Calculated properties

BH<sub>2</sub>Br(a) → BH<sub>2</sub>(a) + Br(a) on the Mo(111) facet
functional: RPBE//rev-vdW-DF2
remark: no saddle, as the path falls straight to the products; a reactant or product has no intact minimum
top of the proposed energy profile, with the gas-phase reactant as the zero of energy: -1.68 eV

dissociation of adsorbed SiHBr<sub>3</sub> into SiBr<sub>3</sub>* and H* on Si-terminated C54 TiSi<sub>2</sub>(111)
functional: RPBE//rev-vdW-DF2
remark: no saddle, as the path falls straight to the products
top of the proposed energy profile, with the gas-phase reactant as the zero of energy: 0.44 eV

Zn(C<sub>2</sub>H<sub>5</sub>)<sub>2</sub>* → Zn(C<sub>2</sub>H<sub>5</sub>)* + C<sub>2</sub>H<sub>5</sub>* on Co(0001)
functional: optB88-vdW//rev-vdW-DF2
remark: the same calculation in rev-vdW-DF2 missed its lab check; it probably has a faster way to split; no saddle, as the path falls straight to the products; a reactant or product has no intact minimum
top of the proposed energy profile, with the gas-phase reactant as the zero of energy: -1.29 eV

reaction Zn(Me-amd)(C2H5)* → Zn(Me-amd)* + C2H5* on Ru(0001), Me-amd: N,N'-dimethylacetamidinate
functional: rev-vdW-DF2
remark: this method missed its lab check; no saddle, as the path falls straight to the products; a reactant or product has no intact minimum
top of the proposed energy profile, with the gas-phase reactant as the zero of energy: -2.90 eV